AgMg4Ni2Rh (space group R-3m, rhombohedral)
functional: SCAN
DOS near E_F (about ±0.2 eV): 0.503 states/eV per atom

α-diplatinum silicide, (100) plane strained biaxially by +2.4%
functional: hybrid DFT (HSE06)
DOS near E_F (about ±0.2 eV): 0.199 states/eV per atom
average Fermi velocity: 13.18 10⁵ m/s
strain energy: 12.14 meV/atom
average in-plane normal stress (+ tensile, − compressive): 4.439 GPa